Calculated properties

We ran Meep, on r²SCAN+U with the gap of HSE06 on FMoO5V (P31m, trigonal) and found that its polarization extinction ratio (PER) of the wire grid at 248 nm is 36.3 dB and its wire-grid polarizer transmittance at 248 nm is 38 %.

We ran hybrid DFT (HSE06) on Tl3PbNbO5 (Cm) and found that its calculated minimum direct band gap is 2.75 eV, its calculated electronic band gap Eg with SOC included is 2.28 eV, its D_calc is 9.09 g/cm3 and its formation energy with respect to competing phases is 40 meV per atom.